First-principles data

| crystal | space group | case | method | result |
|---|---|---|---|---|
| K3PbIrO6 | R-3c | iridium-193 Mössbauer spectra | r²SCAN | Ir Mössbauer isomer shift with respect to iridium metal 0.62 mm/s |
| Cd(NO3)(OH) | P21/c | - | r²SCAN | mean Cd Bader volume 15.4 Å3; mean N Bader volume 5.4 Å3; mean H Bader volume 1.9 Å3; mean O Bader volume 13.9 Å3 |
| Ta4Mn3Ru | Pmmm | - | r²SCAN | mean Ta Bader volume 14.2 Å3; mean Mn Bader volume 13.7 Å3; mean Ru Bader volume 18.2 Å3 |
| Mg5Pt6Zn | Immm | - | r²SCAN | bandwidth of hyperbolic dispersion 0.00 eV; mean imaginary part of the interband dielectric function from 800 to 2500 nm 21 |
| TaMoCo4 | F-43m | - | r²SCAN | lightness (L*) 81; a* coordinate in CIELAB color space 1; CIELAB yellow-blue coordinate b* 1; C* (CIELAB color) 1 |
| KCuAsCl6 | C2 | - | r²SCAN+rVV10 | electron band mass 8.90 m_e |
| ZrGa | Cmcm | - | r²SCAN | elastic shear modulus 78.6 GPa; elastic modulus 194 GPa; Poisson coefficient 0.24; volumetric mass density 6.95 g/cm^3; hydrostatic bulk modulus 122 GPa; universal anisotropy index (5G_V/G_R + K_V/K_R − 6) 0.82 |
| Sr8Mn3RuO16 | I4/mmm | - | r²SCAN+U | relative change in magnetic moment per unit volumetric strain, (dM/M)/(dV/V) 0.40; hydrostatic bulk modulus 133 GPa |
| ScIrSb | F-43m | - | r²SCAN | R(450 nm) 42 %; R(550 nm) 36 %; R(633 nm) 26 %; R(650 nm) 24 % |
| Hf3Pt12Cu | P4/mmm | - | r²SCAN | R(450 nm) 58 %; R(550 nm) 58 %; R(633 nm) 60 %; R(650 nm) 60 % |
| MgTiAu2 | Pmmm | - | r²SCAN | magnetic moment on the titanium atom 0.78 Bohr magnetons |
| BaAg2SiO4 | I-42m | - | r²SCAN | volumetric mass density 6.29 g/cm^3 |
| KLi2MnBr6 | P-1 | - | r²SCAN+U+rVV10 | largest magnetic moment from the spin density integrated over an atomic sphere 4.02 Bohr magnetons |
| C17H14O7 | P-1 | - | r²SCAN+rVV10 shifted to the HSE06 gap | refractive index in the long-wavelength limit 1.90; ε_∞ 3.62; optical constant n at 589 nm 2.07; long-wavelength Δn 0.684; optical anisotropy Δn (589 nm) 1.006; energy at which direct absorption first reaches 1 per micrometre 2.72 eV |
| Pt5SnSi | P4/mmm | - | r²SCAN | elastic modulus c11 309 GPa; elastic modulus c12 212 GPa; elastic modulus c13 163 GPa; elastic modulus c33 325 GPa; elastic modulus c44 68.9 GPa; elastic modulus c66 127 GPa |
| Pd8Al2Ge | Immm | - | r²SCAN | unscreened Drude ħω_p 4.67 eV; minimum Drude plasma frequency over polarization directions 4.24 eV; plasmonic quality factor −ε_1/ε_2 at 633 nm 0.38; solar absorptance α_s (opaque) 35 %; daylight transmittance of a 10 nm film 24 %; bandwidth of hyperbolic dispersion 0.00 eV |